Within PBE0-D3(BJ)/SMD//B3LYP-D4, aqueous H2O2/H3O⁺ oxidation of the Ge-Si bond in the SiGe model cluster GeH2(SiH3)-SiH3 (3 extra waters included explicitly, relative to the preassociated etchant at 1 M, single-step oxidation path) (remark: this method missed its lab check) is found to have a Gibbs energy of the transition state relative to the separated reactants (Ge-O forms, Si-O forms, Ge-Si breaks, O-O breaks and 2 H transfers, 25 °C) of 121.0 kJ/mol.